Calculated properties

Q: What does DFT (r2SCAN) give for the Nb interstitial (Nb_i) in diamond cubic Si in Fd-3m, no. 227 (total magnetic moment 1 μB for q = 0 and 0 μB for q = -1) (remark: such values missed their lab check)?
A: The luminescence band width at 0 K for capture of a hole by the defect with charge -1 is 0.10 eV.

Q: What does DFT (r2SCAN) give for substitutional As on the Hf site (AsHf) in baddeleyite-type HfO2 (total magnetic moment 0 μB for q = -3 and 1 μB for q = -4) (remark: one charge is never the lowest (negative U); the same atoms are lower as another defect; a lower electronic state was found; it has rearranged away from the named sites; one vibration describes it poorly; one charge would lose its carrier to a band; the host also self-traps holes; such values missed their lab check)?
A: The luminescence band width at 0 K for capture of a hole by the defect with charge -4 is 0.40 eV.

Q: What does DD-r2SCAN give for the Ni interstitial (Ni_i) in 4H-SiC in P63mc, no. 186 (total spin moment of 2 μB in the +2 charge state and 1 μB in the +1 charge state, with a metastable structure in the +1 charge state) (remark: such values missed their lab check)?
A: The photoluminescence linewidth at 0 K for recombination of a conduction-band electron with the defect in charge state +2 is 0.33 eV.